Compound  Symmetry  Case  Theory  Electron affinity [eV]
BaSbO2Cl  Cmcm  (100) surface, 5.8 Å film  r²SCAN  3.38
Rb2CdF2Cl2  I4/mmm  (100) surface, 6.9 Å film  HSE06  1.91